periclase (magnesia), Ti_Mg-N_O complex, C_4v configuration, q = +1 / PBEsol at r²SCAN's lattice / N-Ti bond distance at the defect site: 1.813 angstrom